Relaxed structures from a DFT study of a Si vacancy near the interface of SiO2 on 4H-SiC(1-100)

They can include metastable forms and reference structures, such as a clean host or a free molecule. Learned potentials proposed many of the starting structures, and made any amorphous part.

A periodic cell (C80H4O69Si111, charge -1, net moment 3 μB), relaxed in r2SCAN:
264
Lattice="12.3112 0 0 0 10.0772 0 -0.1149 0.7693 25.09" pbc="T T T"
C 4.614 7.195 0.149
Si 7.632 5.17 0.189
Si 4.538 5.281 0.173
C 7.769 7.075 0.201
C 1.499 7.186 0.234
H 3.047 10.035 0.172
Si 1.488 5.295 0.313
Si 10.758 5.147 0.351
C 10.751 7.039 0.368
Si 6.105 2.695 1.139
Si 3.036 2.785 1.123
C 9.161 4.544 1.125
C 6.084 4.579 1.05
Si 3.067 7.766 1.129
Si 6.17 7.775 1.054
Si 9.193 2.7 1.226
Si 12.304 2.654 1.159
C -0.002 4.539 1.171
C 3.044 4.679 1.18
Si 9.222 7.761 1.197
Si 12.289 7.763 1.183
C 3.053 9.634 1.195
C 12.243 9.642 1.19
C 6.175 9.658 1.158
C 9.201 9.657 1.176
Si 1.508 0.198 2.043
Si 4.601 0.206 2.026
C 1.537 2.091 2.027
C 4.56 2.105 2.004
Si 7.673 0.193 2.092
Si 10.732 0.189 2.098
C 7.641 2.089 2.066
C 10.751 2.084 2.069
C 6.155 7.119 2.846
Si 6.119 5.22 2.879
Si 9.188 5.215 2.919
Si 3.054 5.253 2.949
C 3.066 7.141 2.91
C 9.214 7.111 2.941
C 12.294 7.105 2.936
Si 12.291 5.204 2.951
Si 1.52 2.71 3.819
Si 4.579 2.713 3.804
Si 7.66 2.708 3.833
Si 10.749 2.706 3.837
C 1.52 4.599 3.839
C 4.593 4.603 3.806
C 7.652 4.596 3.801
C 10.735 4.593 3.813
Si 7.67 7.738 3.81
Si 10.754 7.733 3.837
Si 1.525 7.75 3.818
Si 4.612 7.754 3.787
C 1.509 9.639 3.816
C 4.603 9.643 3.805
C 7.675 9.627 3.843
C 10.743 9.623 3.849
Si 3.054 0.186 4.704
Si 6.133 0.187 4.715
Si 9.211 0.182 4.739
Si 12.287 0.186 4.725
C -0.022 2.082 4.705
C 3.051 2.083 4.7
C 6.12 2.083 4.693
C 9.207 2.079 4.713
Si 1.506 5.232 5.621
Si 4.595 5.23 5.591
Si 7.67 5.231 5.594
Si 10.742 5.225 5.603
C 1.524 7.126 5.585
C 4.606 7.127 5.572
C 7.671 7.122 5.574
C 10.751 7.116 5.598
Si 3.045 2.708 6.479
Si 6.132 2.706 6.469
Si 9.217 2.705 6.496
Si 12.277 2.708 6.487
C 3.056 4.599 6.496
C 6.127 4.594 6.468
C 9.211 4.587 6.481
C 12.271 4.59 6.493
Si 3.061 7.741 6.486
Si 6.146 7.743 6.483
Si 9.222 7.747 6.499
Si 12.28 7.748 6.498
C -0.025 9.634 6.491
C 3.051 9.632 6.48
C 6.138 9.633 6.485
C 9.218 9.633 6.502
C 4.592 2.079 7.331
C 1.5 2.08 7.362
C 7.67 2.078 7.359
C 10.754 2.092 7.391
Si 1.506 10.261 7.381
Si 4.594 10.259 7.361
Si 7.682 10.259 7.383
Si 10.756 10.251 7.408
Si 6.132 5.229 8.244
C 0.114 7.063 8.187
C 9.079 7.063 8.189
Si 3.053 5.229 8.289
Si 9.218 5.235 8.272
Si 12.26 5.237 8.287
C 3.075 7.122 8.273
C 6.146 7.12 8.256
Si 1.49 2.699 9.138
Si 4.596 2.705 9.088
Si 7.669 2.704 9.135
C 7.658 4.586 9.107
Si 4.625 7.732 9.147
C 4.599 9.617 9.128
Si 10.755 2.702 9.197
C 1.494 4.582 9.156
C 4.611 4.593 9.171
C 10.732 4.61 9.221
Si 1.504 7.749 9.157
Si 7.7 7.751 9.177
C 1.509 9.633 9.161
C 7.681 9.633 9.157
C 10.765 9.79 9.185
C 3.058 2.045 9.92
C 6.11 2.067 9.967
C 9.191 2.077 10.037
Si 3.062 10.225 10.013
Si 6.132 10.261 10.002
C -0.001 2.105 10.125
Si 9.224 10.247 10.062
Si -0.022 10.26 10.09
Si 1.479 5.235 10.919
Si 7.651 5.232 10.852
C 1.516 7.125 10.93
C 4.656 7.111 10.936
Si 4.647 5.218 10.985
Si 10.711 5.258 11.033
C 7.671 7.129 10.964
C 10.691 7.077 11.254
Si 3.035 2.697 11.616
Si 6.068 2.674 11.718
Si 9.204 2.677 11.804
C 9.116 4.543 11.782
C 3.034 4.584 11.751
Si 3.1 7.69 11.779
Si -0.026 7.767 11.82
Si 6.159 7.799 11.842
C 3.07 9.563 11.802
C 6.133 9.673 11.77
Si -0.011 2.755 11.938
C 6.204 4.547 11.866
C -0.038 4.646 11.943
Si 9.155 7.807 11.93
C -0.018 9.628 11.892
C 9.209 9.687 11.866
C 4.516 2.084 12.595
C 7.598 2.113 12.645
C 1.615 2.044 12.66
C 10.735 2.083 12.725
Si 1.563 10.22 12.691
Si 4.587 10.272 12.656
Si 7.638 10.329 12.689
Si 10.757 10.286 12.791
O 8.697 4.947 13.156
O 3.269 6.917 13.24
O 0.043 7.127 13.349
Si 7.156 4.45 13.524
Si 2.991 5.322 13.457
O 6.325 7.51 13.486
Si 0.104 5.518 13.62
O 8.908 7.577 13.572
H 10.664 2.472 13.75
O 7.304 2.839 13.898
O 2.132 2.504 13.966
Si 3.773 2.765 14.125
H 4.616 9.821 14.064
O 1.574 5.206 14.22
O 1.709 9.721 14.232
O 7.557 9.741 14.216
O 4.016 4.393 14.331
Si 7.59 8.111 14.366
O 10.814 9.826 14.373
O 11.386 5.126 14.81
O 6.654 5.128 14.873
O 4.21 2.071 15.497
Si 1.74 9.001 15.668
O 2.771 7.74 15.753
Si 11.165 9.415 15.898
O 7.589 7.836 15.966
O 0.217 8.53 15.991
Si 11.328 4.706 16.366
Si 6.103 5.165 16.384
O 11.01 3.118 16.455
O 5.061 6.409 16.457
O 9.927 8.68 16.607
O 11.48 0.626 16.812
Si 3.975 7.528 16.829
O 2.266 10.1 16.759
Si 4.194 2.841 16.917
O 5.482 3.79 16.971
O 2.949 3.862 17.087
O 0.441 4.943 17.148
O 10.117 5.472 17.099
O 4.613 9.029 17.094
Si 8.478 8.363 17.249
O 7.408 5.279 17.288
Si 11.683 2.049 17.466
O 0.925 2.43 17.708
Si 3.578 10.155 17.72
Si 1.527 3.933 17.829
O 4.162 1.578 17.942
Si 8.79 5.549 18.023
O 7.76 9.657 17.976
O 3.251 7.104 18.224
O 8.66 7.158 18.359
O 11.026 2.168 18.934
O 8.894 4.38 19.165
O 3.183 9.599 19.196
O 1.812 4.335 19.369
Si 8.019 10.217 19.507
Si 3.339 8.02 19.559
O 9.595 9.806 19.617
O 7.891 1.799 19.791
O 4.825 7.785 20.141
Si 8.563 3.26 20.325
O 11.703 8.169 20.34
Si 11.283 2.174 20.533
O 2.095 7.608 20.48
O 7.02 9.328 20.485
Si 10.679 9.384 20.738
Si 1.212 4.347 20.868
O 11.544 0.652 21.038
O 0.205 3.09 21.018
O 9.908 2.8 21.111
O 0.392 5.744 21.055
Si 0.616 7.351 21.07
Si 6.115 8.074 21.068
O 6.939 6.681 21.233
O 7.78 4.185 21.443
O 2.444 4.154 21.937
O 9.682 8.982 21.936
Si 7.804 5.656 22.163
O 9.246 6.433 22.34
O 5.49 8.34 22.528
O 0.618 7.906 22.574
Si 9.381 7.898 23.064
O 2.939 8.969 23.109
Si 2.749 4.513 23.489
Si 1.41 8.796 23.648
Si 4.476 8.931 23.616
O 4.101 5.423 23.747
O 7.315 5.478 23.71
O 0.772 10.31 23.68
O 4.972 10.497 23.733
O 7.651 0.902 23.856
O 10.499 0.875 23.886
O 1.464 5.428 23.899
O 8.002 8.244 23.894
H 10.699 5.501 24.029
O 10.658 8.131 24.04
Si 11.987 1.042 24.566
Si 6.176 1.119 24.557
Si 9.075 1.209 24.602
O 2.865 3.264 24.561
O 5.964 2.73 24.745
O -0.087 2.661 24.763
O 9.084 2.831 24.811

A periodic cell (C80H4O69Si111, charge -1, net moment 1 μB), relaxed in r2SCAN:
264
Lattice="12.3112 0 0 0 10.0772 0 -0.1149 0.7693 25.09" pbc="T T T"
Si 7.649 5.147 0.201
Si 4.553 5.254 0.184
C 7.791 7.05 0.236
C 4.633 7.169 0.177
H 3.047 10 0.193
Si 1.499 5.267 0.327
C 1.51 7.157 0.262
Si 10.771 5.119 0.367
C 10.767 7.01 0.401
Si 3.047 2.755 1.124
C 9.174 4.517 1.14
C 6.101 4.554 1.06
Si 6.194 7.751 1.082
Si 0.004 2.621 1.175
Si 6.122 2.669 1.15
Si 9.208 2.672 1.243
C 0.01 4.508 1.184
C 3.058 4.65 1.185
Si 3.077 7.735 1.16
Si 9.246 7.733 1.243
Si 12.302 7.732 1.224
C 3.064 9.602 1.217
C 6.192 9.633 1.177
C 9.216 9.627 1.204
C 12.254 9.609 1.216
Si 4.614 0.18 2.036
C 1.552 2.053 2.032
C 4.573 2.079 2.005
Si 1.518 0.16 2.069
Si 7.689 0.167 2.113
Si 10.746 0.154 2.129
C 7.656 2.065 2.083
C 10.762 2.052 2.085
Si 6.138 5.197 2.891
Si 9.207 5.189 2.937
C 3.076 7.109 2.943
C 6.188 7.096 2.878
Si -0.006 5.171 2.968
Si 3.068 5.22 2.955
C 0 7.071 2.98
C 9.251 7.083 2.997
Si 1.529 2.667 3.821
Si 4.591 2.689 3.802
Si 7.675 2.689 3.846
C 1.538 4.555 3.833
C 4.611 4.577 3.806
C 7.669 4.577 3.818
C 10.746 4.565 3.824
Si 4.633 7.731 3.796
C 1.52 9.595 3.845
C 4.618 9.62 3.812
Si 10.767 2.674 3.851
Si 1.529 7.709 3.879
Si 7.708 7.715 3.857
Si 10.797 7.699 3.929
C 7.692 9.605 3.866
C 10.753 9.584 3.881
Si 3.066 0.159 4.71
Si 6.143 0.171 4.72
C -0.01 2.014 4.697
C 3.067 2.054 4.696
C 6.131 2.065 4.696
C 9.22 2.064 4.734
Si 9.227 0.162 4.76
Si -0.018 10.197 4.764
Si 1.521 5.177 5.612
Si 4.61 5.214 5.584
Si 7.69 5.215 5.609
Si 10.767 5.207 5.614
C 4.645 7.109 5.571
C 7.726 7.106 5.649
C 1.554 7.061 5.65
C 10.827 7.089 5.727
C -0.029 4.483 6.424
Si -0.026 2.641 6.466
Si 3.059 2.692 6.466
Si 6.137 2.698 6.464
Si 9.229 2.692 6.516
C 3.077 4.574 6.485
C 6.138 4.585 6.469
C 9.226 4.595 6.509
Si 3.096 7.718 6.479
Si 6.167 7.739 6.486
C -0.021 9.579 6.54
C 3.062 9.613 6.482
C 6.144 9.626 6.488
C 9.219 9.618 6.52
Si 9.287 7.741 6.569
Si 0.144 7.624 6.825
C 1.516 2.066 7.334
C 4.602 2.072 7.327
C 10.759 2.03 7.412
C 7.671 2.077 7.361
Si 10.758 10.188 7.424
Si 1.509 10.26 7.372
Si 4.597 10.256 7.356
Si 7.678 10.261 7.383
Si 12.243 5.246 8.146
Si 6.13 5.235 8.234
C 3.116 7.113 8.25
Si 3.055 5.228 8.264
Si 9.246 5.278 8.293
C 6.165 7.126 8.253
C 9.319 7.222 8.423
Si 1.503 7.852 8.928
Si 1.475 2.704 9.091
Si 4.594 2.724 9.073
Si 7.668 2.726 9.121
C 1.476 4.592 9.091
C 7.666 4.622 9.095
Si 4.629 7.745 9.138
C 4.591 9.632 9.126
Si 10.75 2.72 9.164
C 4.613 4.607 9.158
C 10.733 4.598 9.171
Si 7.671 7.776 9.181
C 10.688 9.451 9.21
C 1.518 9.708 9.162
C 7.659 9.652 9.16
C 10.338 7.915 9.396
C 3.053 2.082 9.898
C 6.107 2.094 9.961
C 9.194 2.084 10.016
Si 3.053 10.271 10.001
Si 6.113 10.289 9.999
C -0.039 2.081 10.074
Si 12.261 10.238 10.059
Si 9.192 10.275 10.055
Si 1.436 5.273 10.824
Si 7.619 5.262 10.838
C 1.431 7.162 10.76
C 10.627 7.256 10.787
Si 10.686 5.314 10.916
C 4.631 7.137 10.925
Si 4.62 5.245 10.965
C 7.631 7.158 10.957
Si 3.005 2.74 11.581
Si 6.044 2.704 11.709
C 2.983 4.629 11.702
C 9.107 4.598 11.742
Si 3.029 7.733 11.675
Si 12.211 7.796 11.66
Si 9.195 2.716 11.777
Si 6.126 7.83 11.843
C 3.042 9.599 11.774
C 6.107 9.706 11.774
C 9.186 9.72 11.85
Si -0.049 2.776 11.874
C 6.181 4.576 11.854
C 12.22 4.681 11.852
Si 9.129 7.849 11.864
C -0.047 9.644 11.863
C 1.577 2.083 12.615
C 4.48 2.129 12.58
C 7.585 2.15 12.629
Si 4.551 10.307 12.647
C 10.716 2.112 12.699
Si 1.536 10.248 12.659
Si 7.62 10.361 12.68
Si 10.739 10.313 12.773
O 8.691 4.973 13.128
O 3.134 6.983 13.152
O 12.093 7.107 13.158
Si 2.905 5.383 13.395
Si 7.145 4.479 13.504
Si 0.002 5.531 13.529
O 6.339 7.53 13.48
O 8.941 7.587 13.507
H 10.665 2.507 13.722
O 2.074 2.567 13.921
O 7.3 2.872 13.886
Si 3.715 2.834 14.093
O 1.478 5.303 14.143
H 4.582 9.862 14.057
O 1.7 9.761 14.204
O 7.582 9.751 14.2
O 3.929 4.47 14.292
Si 7.627 8.12 14.335
O 10.804 9.856 14.354
O 11.335 5.119 14.758
O 6.636 5.155 14.851
O 4.155 2.136 15.46
Si 1.749 9.022 15.633
O 2.793 7.769 15.715
O 7.64 7.837 15.933
O 0.226 8.526 15.927
Si 11.182 9.429 15.87
Si 11.318 4.706 16.321
O 11.017 3.114 16.429
Si 6.101 5.191 16.367
O 5.073 6.444 16.451
O 9.955 8.699 16.602
O 2.26 10.11 16.74
O 11.531 0.631 16.782
Si 3.982 7.562 16.811
Si 4.172 2.881 16.892
O 5.472 3.814 16.94
O 2.944 3.917 17.076
O 0.43 4.963 17.099
O 10.108 5.465 17.064
O 4.616 9.064 17.074
Si 8.505 8.368 17.235
O 7.406 5.289 17.269
Si 11.701 2.055 17.445
O 0.937 2.461 17.69
Si 3.573 10.181 17.701
Si 1.517 3.972 17.811
O 4.146 1.61 17.906
Si 8.793 5.548 18.002
O 7.779 9.652 17.971
O 3.25 7.143 18.203
O 8.679 7.157 18.339
O 11.041 2.15 18.913
O 8.892 4.377 19.142
O 3.193 9.627 19.182
O 1.798 4.375 19.351
Si 3.339 8.046 19.55
Si 8.023 10.213 19.509
O 9.594 9.797 19.639
O 7.896 1.798 19.785
O 4.82 7.798 20.142
Si 8.568 3.264 20.313
O 11.705 8.175 20.361
Si 11.294 2.175 20.516
O 2.092 7.633 20.466
O 7.017 9.326 20.482
Si 10.681 9.388 20.761
Si 1.218 4.357 20.861
O 11.547 0.66 21.042
O 0.217 3.094 20.992
O 9.921 2.81 21.085
O 0.4 5.752 21.061
Si 0.624 7.359 21.08
Si 6.114 8.072 21.073
O 6.942 6.68 21.233
O 7.795 4.192 21.434
O 2.45 4.155 21.93
O 9.698 8.988 21.972
Si 7.814 5.659 22.165
O 9.254 6.44 22.344
O 5.498 8.325 22.539
O 0.636 7.894 22.589
Si 9.4 7.893 23.093
O 2.953 8.941 23.14
Si 2.759 4.5 23.49
Si 4.492 8.907 23.642
O 7.331 5.472 23.714
Si 1.423 8.771 23.677
O 0.788 10.285 23.706
O 4.113 5.407 23.753
O 4.986 10.473 23.756
O 10.512 0.843 23.909
O 7.668 0.872 23.875
O 1.473 5.411 23.907
O 8.025 8.231 23.932
H 10.706 5.484 24.042
O 10.677 8.111 24.072
Si 11.999 1.01 24.592
Si 6.195 1.093 24.576
Si 9.09 1.176 24.627
O 2.874 3.246 24.557
O -0.08 2.63 24.779
O 5.987 2.704 24.756
O 9.096 2.801 24.829

A periodic cell (C80H4O69Si111), relaxed in r2SCAN:
264
Lattice="12.3112 0 0 0 10.0772 0 -0.1149 0.7693 25.09" pbc="T T T"
Si 7.646 5.148 0.191
Si 4.554 5.256 0.174
C 7.788 7.052 0.225
C 1.512 7.16 0.249
C 4.634 7.171 0.167
H 3.051 10.005 0.184
Si 1.501 5.269 0.315
Si 10.77 5.121 0.354
C 10.765 7.013 0.387
Si 6.121 2.673 1.144
Si 3.049 2.759 1.116
C 9.174 4.52 1.134
C 6.1 4.557 1.058
Si 3.08 7.739 1.139
Si 6.192 7.753 1.072
Si 0.004 2.626 1.164
Si 9.207 2.675 1.235
C 0.011 4.511 1.175
C 3.059 4.653 1.18
Si 9.242 7.736 1.224
Si 12.303 7.735 1.198
C 3.065 9.606 1.208
C 6.192 9.636 1.171
C 9.215 9.63 1.195
C 12.254 9.613 1.205
Si 4.615 0.184 2.027
C 1.551 2.058 2.029
C 4.573 2.082 2.003
Si 1.518 0.167 2.051
Si 7.688 0.17 2.104
Si 10.745 0.16 2.112
C 7.656 2.067 2.079
C 10.764 2.055 2.08
Si 3.072 5.223 2.943
Si 6.138 5.199 2.883
Si 9.204 5.188 2.924
C 3.081 7.112 2.928
C 6.186 7.099 2.876
Si -0.006 5.173 2.95
C -0.001 7.074 2.96
C 9.243 7.084 2.981
Si 1.532 2.669 3.814
Si 4.592 2.691 3.797
Si 7.674 2.692 3.839
Si 10.763 2.672 3.843
C 1.537 4.56 3.827
C 4.61 4.581 3.805
C 7.669 4.58 3.815
C 10.749 4.563 3.816
Si 1.537 7.717 3.835
Si 4.633 7.734 3.788
Si 7.704 7.719 3.849
C 1.52 9.602 3.834
C 4.618 9.623 3.808
Si 10.786 7.707 3.875
C 7.692 9.607 3.863
C 10.752 9.59 3.872
Si 3.068 0.163 4.7
Si 6.143 0.174 4.715
C -0.011 2.022 4.708
C 3.066 2.058 4.696
C 6.131 2.068 4.695
C 9.22 2.066 4.731
Si -0.017 10.199 4.747
Si 9.224 0.167 4.753
Si 1.535 5.18 5.594
Si 4.614 5.213 5.58
Si 7.688 5.217 5.604
Si 10.754 5.195 5.595
C 1.554 7.074 5.617
C 4.636 7.111 5.573
C 7.723 7.109 5.648
C 10.795 7.087 5.676
C -0.022 4.521 6.436
Si -0.026 2.65 6.473
Si 3.06 2.687 6.464
Si 6.138 2.701 6.462
Si 9.226 2.694 6.511
C 3.075 4.574 6.485
C 6.139 4.588 6.47
C 9.228 4.598 6.505
Si 3.094 7.727 6.467
Si 6.164 7.743 6.487
C -0.019 9.552 6.545
C 3.061 9.615 6.479
C 6.144 9.629 6.487
C 9.222 9.626 6.519
Si 0.048 7.633 6.599
Si 9.272 7.752 6.57
C 1.511 2.057 7.344
C 4.6 2.073 7.327
C 10.764 2.039 7.413
C 7.673 2.084 7.36
Si 1.514 10.248 7.37
Si 10.752 10.194 7.443
Si 4.599 10.257 7.355
Si 7.676 10.268 7.385
Si -0.033 5.22 8.169
Si 6.136 5.239 8.234
C 3.079 7.113 8.247
Si 3.066 5.218 8.264
Si 9.257 5.298 8.287
C 6.161 7.13 8.255
C 9.356 7.233 8.418
Si 1.472 2.693 9.104
Si 4.593 2.717 9.076
Si 7.669 2.737 9.122
C 1.485 4.6 9.108
C 7.677 4.634 9.092
Si 4.63 7.749 9.145
Si 1.548 7.791 9.096
C 1.484 9.645 9.149
C 4.584 9.631 9.125
Si 10.752 2.724 9.172
C 4.614 4.607 9.161
C 10.755 4.633 9.171
Si 7.691 7.788 9.188
C 10.67 9.478 9.226
C 7.657 9.662 9.159
C 10.318 7.96 9.427
C 3.043 2.064 9.902
C 6.107 2.099 9.962
C 9.197 2.108 10.018
Si 3.043 10.244 10.006
Si 6.112 10.291 10.002
C -0.036 2.082 10.083
Si 12.238 10.239 10.069
Si 9.188 10.284 10.065
Si 7.627 5.268 10.841
C 1.45 7.143 10.849
C 10.64 7.27 10.79
Si 1.448 5.251 10.871
Si 10.699 5.335 10.932
C 4.636 7.135 10.926
Si 4.629 5.241 10.974
C 7.642 7.162 10.954
Si 3.01 2.725 11.595
Si 6.049 2.706 11.715
C 2.998 4.617 11.717
C 9.116 4.607 11.747
Si 3.062 7.729 11.727
Si 12.2 7.799 11.703
Si 9.199 2.726 11.786
Si 6.139 7.831 11.844
C 3.041 9.594 11.781
C 6.109 9.707 11.772
Si -0.046 2.773 11.893
C 6.188 4.577 11.855
C 12.226 4.678 11.869
Si 9.136 7.862 11.868
C -0.049 9.646 11.872
C 9.185 9.733 11.856
C 1.58 2.077 12.628
C 4.486 2.123 12.585
C 7.589 2.154 12.631
C 10.717 2.117 12.708
Si 1.534 10.244 12.677
Si 4.557 10.305 12.653
Si 7.62 10.365 12.689
Si 10.733 10.319 12.789
O 8.694 4.985 13.128
O 3.193 6.967 13.187
O 12.078 7.102 13.19
Si 2.926 5.371 13.42
Si 7.151 4.487 13.513
O 6.341 7.529 13.475
O 8.937 7.599 13.508
Si 0.005 5.527 13.555
H 10.664 2.514 13.732
O 2.08 2.564 13.928
O 7.304 2.877 13.885
Si 3.724 2.818 14.11
O 1.49 5.31 14.148
H 4.579 9.85 14.058
O 1.703 9.745 14.211
O 7.571 9.753 14.204
O 3.944 4.451 14.307
Si 7.623 8.121 14.343
O 10.806 9.858 14.362
O 11.338 5.097 14.768
O 6.638 5.159 14.855
O 4.162 2.114 15.47
Si 1.746 9.013 15.65
O 2.785 7.759 15.724
O 7.629 7.833 15.937
O 0.221 8.52 15.931
Si 11.176 9.421 15.882
Si 11.314 4.69 16.337
O 11.012 3.1 16.436
Si 6.099 5.185 16.376
O 5.066 6.434 16.45
O 9.944 8.685 16.594
O 2.258 10.106 16.747
O 11.522 0.618 16.799
Si 3.978 7.551 16.819
Si 4.176 2.867 16.903
O 5.473 3.803 16.937
O 2.943 3.9 17.075
O 0.43 4.948 17.103
O 10.104 5.456 17.068
O 4.612 9.054 17.078
Si 8.498 8.361 17.24
O 7.404 5.285 17.275
Si 11.697 2.045 17.456
O 0.935 2.446 17.692
Si 3.572 10.171 17.712
Si 1.517 3.956 17.814
O 4.148 1.599 17.917
Si 8.79 5.542 18.01
O 7.775 9.649 17.967
O 3.247 7.13 18.21
O 8.676 7.152 18.343
O 11.039 2.151 18.922
O 8.892 4.372 19.149
O 3.187 9.615 19.188
O 1.796 4.36 19.353
Si 8.022 10.21 19.504
Si 3.336 8.034 19.555
O 9.594 9.793 19.628
O 7.896 1.793 19.785
O 4.818 7.789 20.145
Si 8.568 3.255 20.316
O 11.7 8.165 20.356
Si 11.291 2.168 20.525
O 2.09 7.62 20.471
O 7.018 9.321 20.477
Si 10.678 9.381 20.751
Si 1.214 4.347 20.861
O 11.544 0.65 21.044
O 0.215 3.085 21.005
O 9.917 2.801 21.095
O 0.397 5.741 21.063
Si 0.618 7.348 21.074
Si 6.117 8.068 21.066
O 6.944 6.675 21.23
O 7.791 4.182 21.437
O 2.452 4.148 21.927
O 9.69 8.984 21.961
Si 7.81 5.651 22.16
O 9.251 6.431 22.349
O 5.507 8.326 22.536
O 0.63 7.889 22.585
Si 9.393 7.891 23.08
O 2.955 8.94 23.129
Si 2.761 4.495 23.48
Si 4.494 8.909 23.627
O 4.114 5.403 23.75
O 7.324 5.469 23.712
Si 1.423 8.772 23.658
O 0.791 10.287 23.698
O 4.982 10.476 23.753
O 10.512 0.846 23.901
O 7.666 0.876 23.869
O 1.475 5.406 23.902
O 8.021 8.235 23.927
H 10.708 5.479 24.032
O 10.671 8.112 24.061
Si 12 1.014 24.576
Si 6.192 1.097 24.565
Si 9.089 1.181 24.613
O 2.875 3.245 24.556
O -0.078 2.633 24.773
O 5.985 2.708 24.754
O 9.098 2.804 24.824
